When CoCu [P6̄m2] is calculated with PBE, the average DOS within approximately ±0.4 eV of the Fermi level is 0.876 states/eV per atom, the spin polarisation near the Fermi level is -63.34 % and the maximum atom-resolved spin moment is 1.598 μB. When neutral Cᵢ in Sn₄C₃Ge [R3m] (32-atom supercell) is calculated with r2SCAN+SOC, the average DOS within approximately ±0.4 eV of the Fermi level is 0.144 states/eV per atom. We ran PBE+D3(BJ) on Bi_Se (site 2 of 6) in TaNbSSe₃ [P3m1] (substituted fraction x = 1/18) and found that its average DOS within approximately ±0.4 eV of the Fermi level is 0.627 states/eV per atom. We ran PBE on neutral Si_Cu in HfZrCu₂Si₄ [P4mm] (32-atom supercell) and found that its average DOS within approximately ±0.4 eV of the Fermi level is 0.234 states/eV per atom. We ran PBEsol on a neutral Ta vacancy (site 3 of 4) in Ta5NbN6 [Cm] (24-atom cell) (remark: doubtful) and found that its average DOS within approximately ±0.4 eV of the Fermi level is 0.245 states/eV per atom. When Sr substituting for Ca in LiCa2Mg [Fm-3m] (1 in 16) is calculated with PBE, the average DOS within approximately ±0.4 eV of the Fermi level is 0.924 states/eV per atom. When Pd₆AlBBi [P6̄] is calculated with PBEsol, the average DOS within approximately ±0.4 eV of the Fermi level is 0.353 states/eV per atom. We ran PBEsol on P substituting for As (site 2 of 3) in InAl5As6 [P-3m1] (1 in 18) and found that its average DOS within approximately ±0.4 eV of the Fermi level is 0.300 states/eV per atom. When Mn₃Fe₃GaAs [P4̄m2] is calculated with PBE, the average DOS within approximately ±0.4 eV of the Fermi level is 0.692 states/eV per atom, the spin polarisation near the Fermi level is -2.30 % and the maximum atom-resolved spin moment is 2.105 μB. We ran optB88-vdW on MoW₂N₃ [P31c] and found that its average DOS within approximately ±0.4 eV of the Fermi level is 0.558 states/eV per atom. We ran PBEsol on HfTa₂Mo₃C₆ [Pm] and found that its average DOS within approximately ±0.4 eV of the Fermi level is 0.404 states/eV per atom. We ran LDA on Ta_Zr in ZrMoTe₄ [P2₁/m] (12.5% Ta-doped) and found that its average DOS within approximately ±0.4 eV of the Fermi level is 0.471 states/eV per atom.